Computed values

A Mo atom (in ClMoO2; bonded to 2 O and Cl, and to N and O of the surface) of the adsorbed product of the step N-H* + MoO2Cl2 → N-MoO2Cl* + HCl on aminated monoclinic HfO2(001), with 3.8 bridging NH2 and 3.8 bridging OH per nm² (coverage 0.95 per nm²) was studied in r2SCAN ΔSCF on r2SCAN+rVV10 geometries (remark: its lab check passed, but had no case like this; the surface is metastable, as it has a lower form; its calibration, in a metal, may not carry over; the product may have lower forms; less sure, as electrons probably drifted into a level that the hole pulls down; functionals disagree widely; less sure for a transition metal in a compound), where its Mo 3d5/2 binding energy (referenced to the vacuum level of the adsorbate-free surface, calibrated to one measured line) equals 236.48 eV.
Within r2SCAN ΔSCF on r2SCAN+rVV10 geometries, a Mo atom (in C12H31MoN4, which has no bond to the surface; bonded to 4 N) of reacted Mo(NtBu)2(NMe2)2 (turned into C12H31MoN4 (with H from the slab, with no bond to the surface)) on Ru(0001), with a full layer of H in fcc hollows (coverage 0.63 per nm²) (remark: its lab check passed, but had no case like this; its calibration, in a metal, may not carry over; other products may be lower; a charge-transfer final state, so the main line may lie higher; less sure for a transition metal in a compound) is found to have a Mo 3d5/2 binding energy (referenced to the Fermi level, calibrated to one measured line) of 230.38 eV.
A Mo atom (bonded to 6 F, and to O of the surface) of intact adsorbed MoF6 on clean hexagonal La2O3(0001) (coverage 0.83 per nm²) was studied in HSE06 ΔSCF on r2SCAN+rVV10 geometries (remark: its lab check passed, but had no case like this; partly dissociated, with a bond stretched by over 18%; its calibration, in a metal, may not carry over; at best metastable, as a reacted form is lower; a bond of the surface opens; a little less sure, as it converged slowly; functionals disagree widely; less sure for a transition metal in a compound), where its Mo 3d5/2 binding energy (referenced to the vacuum level of the adsorbate-free surface, calibrated to one measured line) equals 239.59 eV.
Within RPBE ΔSCF on r2SCAN+rVV10 geometries, a surface Mo atom (bonded to 10 Mo, and to 2 C and Mg of the adsorbate; 0.1 Å above the adsorbate-free surface's top heavy atom; one of 2 alike) beside intact adsorbed MgCp2 on bare Mo(110) (coverage 0.89 per nm²) (remark: its lab check passed, but had no case like this; partly dissociated, with a bond stretched by over 18%) is found to have a Mo 3d5/2 binding energy (referenced to the Fermi level, calibrated to one measured line) of 227.79 eV and a molybdenum 3d5/2 core-electron binding energy shift (ΔCEBE) from the same level in the substrate of -0.10 eV.
A Mo atom (bonded to 6 F, and to O of the surface) of intact adsorbed MoF6 on bare anatase TiO2(101) (coverage 0.86 per nm²) was studied in r2SCAN ΔSCF on r2SCAN+rVV10 geometries (remark: its lab check passed, but had no case like this; its calibration, in a metal, may not carry over; at best metastable, as a reacted form is lower; less sure, as electrons probably drifted into a level that the hole pulls down; functionals disagree widely; less sure for a transition metal in a compound), where its Mo 3d5/2 binding energy (referenced to the vacuum level of the adsorbate-free surface, calibrated to one measured line) equals 240.42 eV.
A Mo atom (in Cl3Mo; bonded to 3 Cl, and to 2 O of the surface) of the adsorbed product of the step O-H* + O-MoCl4* → (O)2MoCl3* + HCl (earlier: MoCl5 binds at O-H and loses Cl as HCl) on amorphous SiO2 with 4.1 OH groups/nm² (coverage 0.69 per nm²) was studied in HSE06 ΔSCF on r2SCAN+rVV10 geometries (remark: its lab check passed, but had no case like this; one small patch, and a learned potential made the glass; the surface is metastable, as it has a lower form; its calibration, in a metal, may not carry over; the product may have lower forms; less sure, as electrons probably drifted into a level that the hole pulls down; about the mean of a spin-split line; functionals disagree widely; less sure for a transition metal in a compound), where its Mo 3d5/2 binding energy (referenced to the vacuum level of the adsorbate-free surface, calibrated to one measured line) equals 239.50 eV.